First-principles data

When a nickel-for-silicon substitution (Ni_Si) in sinoite (disilicon dinitride oxide) (q = -1, S = 3/2, approximately C1 symmetry) is calculated with HSE06, the net unpaired spin on all nitrogen atoms combined is 0.65 electrons, the net unpaired spin on all nickel atoms combined is 2.07 electrons, the net unpaired spin on all oxygen atoms combined is 0.21 electrons and the net unpaired spin on all silicon atoms combined is 0.07 electrons. We ran HSE06 on silicon on the nitrogen site paired with silicon on the nitrogen site (Si_N–Si_N) in beta-silicon nitride (space group P6₃/m, #176) (+1 charge state, spin-1/2, at N sites with 3 and 3 Si neighbors at average distances of 1.73 and 1.73 Å respectively, near-C3 symmetry) (remark: this charge is never the stable one) and found that its net unpaired spin on all nitrogen atoms combined is 0.28 electrons and its net unpaired spin on all silicon atoms combined is 0.72 electrons. We ran DD-PBE0 on HSE06 geometries on a substitutional selenium atom paired with a substitutional nitrogen atom (Se_Si–N_Si) in diamond cubic silicon (0 charge state, S = 1/2, near-C3v symmetry) (remark: the cell is far too small for this state; sensitive to the k-mesh) and found that its net unpaired spin on all nitrogen atoms combined is 0.02 electrons, its net unpaired spin on all selenium atoms combined is 0.03 electrons and its net unpaired spin on all silicon atoms combined is 0.95 electrons. We ran DD-PBE0 on HSE06 geometries on N on O's site next to Si on Zr's site in monoclinic ZrO2 (space group P21/c) (charge 0, spin 1/2, on the O site with 4 Zr at a mean 2.21 Å, about C1 symmetry) (remark: this charge is never the stable one) and found that its net unpaired spin on all nitrogen atoms combined is 0.78 electrons, its net unpaired spin on all oxygen atoms combined is 0.21 electrons, its net unpaired spin on all silicon atoms combined is 0.00 electrons and its net unpaired spin on all zirconium atoms combined is 0.01 electrons.